First-principles data

With r²SCAN, we obtain for Sc2ZrNi4Ge2Si2 (space group Immm) a density of states at the Fermi energy of 0.65 per eV per atom.